Simulation summary

Ag7In [No. 47] was studied in vdW-DF3-opt2, where its formation energy per atom equals -0.01 eV per atom.